* amorphous HfO2 surface with an OH density of 6.7 nm⁻², reaction O-H* + HfCp(NMe2)3 → O-Hf(C5H5)(NMe2)2* + HNMe2 (HfCp(NMe2)3 = (cyclopentadienyl)tris(dimethylamido)hafnium) at a full inhibitor layer of butanethiol (bound by BuSH + OH* → C4H9S* + H2O; 3.3 per nm²), less one molecule per cell,, in-plane cell area 1.19 nm²: r2SCAN+rVV10 (remark: an unconfirmed saddle; one patch of a glass that a learned potential made) Bader charge of the reacting O atom at the transition state -1.30 e, Bader charge of the reacting H atom at the transition state 0.55 e, Bader charge of the reacting Hf atom at the transition state 2.38 e, Bader charge of the reacting N atom at the transition state -1.24 e
* methylated amorphous SiO2 (a model of SiOCH), with 2.8 Si-CH3 and 1.4 OH per nm², reaction O-[C3H9Si]* + AlCl3 → O-AlCl2* + [C3H9Si]Cl at a full inhibitor layer of (dimethylamino)trimethylsilane (bound by SiMe3(NMe2) + H* → SiC3H9* + C2H7N; 0.7 per nm²), 1.45 nm² cell: r2SCAN+rVV10 (remark: one patch of a glass that a learned potential made; the slab may have a lower form) Bader charge of the reacting O atom at the transition state -1.67 e, Bader charge of the reacting Si atom at the transition state 2.85 e, Bader charge of the reacting Al atom at the transition state 2.50 e, Bader charge of the reacting Cl atom at the transition state -0.78 e